AuZr2 (I4/mmm) by DFT (LDA) => energy of formation -0.5 eV/atom
scandium orthoniobate (P-4m2) by DFT-PBEsol => hole mass (harmonic mean over directions) 1.252 m_e
BiInSeTe2, nanosheet by hybrid DFT (HSE06) => computed smallest direct gap 1.403 eV
Cd3SeTe2 (Imm2), +1.5% biaxial strain in the (001) plane by DFT-PBE => mean electron mass 0.04 m_e